hydroxylated α-Al2O3(1-102) with 4.1 terminal and 4.1 bridging OH per nm², ordered monolayer of the aminosilane C10H17NSi (O-H* + R-SiMe2(NMe2) → O-SiMe2R* + HNMe2, R = phenyl), 2.74 molecules/nm², 2 per cell
functional: rev-vdW-DF2
remark: this kind of calculation missed its lab check; such tilts were far too large
mean tilt of the tails from the surface normal: 42.5 degrees

clean AlN(10-10) surface, ordered monolayer of the carboxylic acid C12H22O2 (R-COOH → RCOO* + H*, R = undec-10-enyl, H* on a surface anion), 4.32 molecules/nm², 2 per cell
functional: rev-vdW-DF2
remark: this kind of calculation missed its lab check; such tilts were far too large
mean tilt of the tails from the surface normal: 35.5 degrees

clean rutile SnO2(110), ordered monolayer of the carboxylic acid C7HF5O2 (R-COOH → RCOO* + H*, R = pentafluorophenyl, H* on a surface anion), 1.86 molecules/nm², 2 per cell
functional: rev-vdW-DF2
remark: this kind of calculation missed its lab check; sensitive to the slab's thickness; such tilts were far too large
mean tilt of the tails from the surface normal: 32.5 degrees

bare Al(111), ordered monolayer of the phosphonic acid C11H26NO3P (R-PO(OH)2 → RPO3H* + ½ H2, R = 11-aminoundecyl), 4.15 molecules per nm², 2 per cell
functional: rev-vdW-DF2
remark: this kind of calculation missed its lab check; such tilts were far too large
mean tilt of the tails from the surface normal: 45.5 degrees

bare tetragonal SrTiO3(001), TiO2-ended, ordered monolayer of the amine C6H7N (R-NH2 → RNH2*, R = phenyl), 4.95 molecules/nm², 3 per cell
functional: rev-vdW-DF2
remark: this kind of calculation missed its lab check; such tilts were far too large; not every molecule is bonded to the surface
mean tilt of the tails from the surface normal: 38.3 degrees